Calculated properties

At the HSE06 level, a molybdenum-on-indium substitution next to an aluminum-on-indium substitution (MoIn–AlIn) in cubic In2O3 (charge +2, spin 1/2, on the In site with 6 O at a mean 2.18 Å and the In site with 6 O at a mean 2.19 Å, about C1 symmetry, nucleus: Mo with 6 O at 1.81 to 2.24 Å, part of the defect and with the most spin) (remark: transition-metal guests' couplings missed their lab check; the orbital term is left out, and may be large) shows an a_iso for molybdenum-95 of 94.9 MHz and a molybdenum-95 axial hyperfine coupling b (A∥ = a + 2b) of 35.2 MHz. According to r2SCAN on HSE06 geometries, a molybdenum-on-silicon substitution (MoSi) in 4H-SiC (4H polytype, charge +1, spin 1/2, on the quasi-cubic site of Si, about Cs symmetry, nucleus: Mo with 4 C at 1.97 to 2.01 Å, part of the defect and with the most spin) (remark: transition-metal guests' couplings missed their lab check; the orbital term is left out, and may be large) has an a_iso for molybdenum-95 of 52.9 MHz and a molybdenum-95 axial hyperfine coupling b (A∥ = a + 2b) of 22.7 MHz. According to DD-PBE0 on HSE06 geometries, a substitutional molybdenum atom (MoC) in diamond (C) (charge +1, spin 1/2, about C2v symmetry, nucleus: Mo with 12 C at 1.85 to 2.57 Å, part of the defect and with the most spin) (remark: transition-metal guests' couplings missed their lab check; the orbital term is left out, and may be large) has an a_iso for molybdenum-95 of 56.6 MHz and a molybdenum-95 axial hyperfine coupling b (A∥ = a + 2b) of 28.8 MHz.